- Ga-doped wurtzite Al0.67Sc0.33N with Ga on 8.33% of cation sites, (0001) layer, -3% biaxial strain, one quasi-random Al28Sc16Ga4N48 structure, lowest polarization-inversion path found with no constraint on the path, 48 formula units: DFT (r2SCAN) (remark: not checked against measurements) switching barrier 66.0 meV per formula unit
- Lu-doped wurtzite AlN with Lu on 33.3% of cation sites, film orientation (0001), biaxial strain -3%, one Al32Lu16N48 SQS, switching path: uniform, via layered hexagonal: DFT (r2SCAN) (remark: not checked against measurements) switching barrier 526.3 meV per formula unit, energy of the reversed state relative to the start, with the dopants left in place 3.6 meV per formula unit, spontaneous polarization (half the charge switched along c) 125.9 μC/cm²
- polar orthorhombic (Pca21) HfO2 with Cd on 6.25% of the cation sites and compensating vacancies on 3.12% of the O sites, fully relaxed at zero stress, one Hf30Cd2O62 special quasirandom structure, uniform switching path that exchanges the polar and spacer layers: r2SCAN+rVV10 (remark: not checked against measurements) switching barrier 74.4 meV per formula unit, energy of the reversed state relative to the start, with the dopants left in place 39.7 meV per formula unit, spontaneous polarization (half the charge switched along c) 49.0 μC/cm²
- Hf0.5Zr0.5O2 (polar orthorhombic, No. 29) doped with La and Ta on 6.25% and 6.25% of the cation sites respectively, cell relaxed to zero stress, single Hf14Zr14La2Ta2O64 SQS, lowest-energy polarization inversion path found with no imposed uniformity, 32 f.u.: DFT (PBEsol) (remark: not checked against measurements) switching barrier 32.7 meV per formula unit
- wurtzite Ga0.75Sc0.25N with Al on 25% of the cation sites, stress-free, one quasi-random Ga24Sc12Al12N48 cell, lowest unconstrained path found for polarization reversal in 48 formula units: DFT (r2SCAN) (remark: not checked against measurements) switching barrier 81.0 meV per formula unit
- Sc-doped wurtzite AlN with Sc on 16.7% of cation sites, (0001) layer, +3% biaxial strain, one quasi-random Al40Sc8N48 structure, lowest polarization-inversion path found with no constraint on the path, 48 formula units: DFT (PBEsol) (remark: not checked against measurements) switching barrier 56.1 meV per formula unit
- wurtzite Ga0.75Sc0.25N with B on 2.08% of the cation sites, stress-free, one quasi-random Ga35Sc12BN48 cell, lowest unconstrained path found for polarization reversal in 48 formula units: HSE06 on r2SCAN+rVV10 geometries (remark: not checked against measurements) switching barrier 78.3 meV per formula unit
- wurtzite GaN with Ca on 16.7% of the cation sites and Ge on 16.7% of the cation sites, stress-free, one quasi-random Ga32Ca8Ge8N48 cell, uniform polarization reversal through the layered hexagonal structure: DFT (LDA) (remark: not checked against measurements) switching barrier 366.5 meV per formula unit, energy of the reversed state relative to the start, with the dopants left in place -2.0 meV per formula unit, spontaneous polarization (half the charge switched along c) 127.6 μC/cm²
- B-doped wurtzite Al0.67Sc0.33N with B on 8.33% of cation sites, cell relaxed to zero stress, single Al28Sc16B4N48 SQS, lowest-energy polarization inversion path found with no imposed uniformity, 48 f.u.: r2SCAN+rVV10 (remark: not checked against measurements) switching barrier 52.1 meV per formula unit
- B-doped wurtzite AlN with B on 4.17% of cation sites, film orientation (0001), biaxial strain -1%, one Al46B2N48 SQS, switching path: uniform, via layered hexagonal: DFT (LDA) (remark: not checked against measurements) switching barrier 479.1 meV per formula unit, energy of the reversed state relative to the start, with the dopants left in place 0.0 meV per formula unit
- polar orthorhombic ZrO2 whose cation sites are 12.5% Gd and 6.25% Ti, with 3.12% of the O sites vacant to compensate, cell relaxed to zero stress, single Zr26Gd4Ti2O62 SQS, lowest-energy polarization inversion path found with no imposed uniformity, 32 f.u.: HSE06 on r2SCAN+rVV10 geometries (remark: not checked against measurements; the polar phase is strongly distorted) switching barrier 75.4 meV per formula unit
- ZrO2 in the polar orthorhombic Pca2_1 structure doped with Ge at 3.12% of cation sites and containing uncompensated O vacancies at 1.56% of O sites, fully relaxed at zero stress, one Zr31GeO63 special quasirandom structure, uniform switching path that exchanges the polar and spacer layers: DFT (r2SCAN) (remark: not checked against measurements; the band's highest image may be no saddle) switching barrier 44.1 meV per formula unit